{"compound": "Mn4BC", "space_group": "I422", "method": "PET-OMat-S (machine-learned potential)", "remark": "doubtful: the cell and its end members may not have kept one structure", "alloy formation enthalpy from the I4/mcm parent compounds Mn2B and Mn2C [meV per atom]": 23.18}